Simulation summary

Formula	Space group	Functional	Remark	Formation energy referenced to the Fm-3m phases of LiF and NaF [meV/atom]
cubic F₄LiNa₃	Pm-3m	r2SCAN+rVV10	doubtful: the cell and its end members may not have kept one structure	52.83